Calculated properties

vdW-DF2 run on Hf(NEtMe)4 adsorbed on bare Pt(111), non-dissociative adsorption, θ = 0.60 nm⁻² finished: shortest bond from adsorbate Hf to surface Pt = 2.94 Å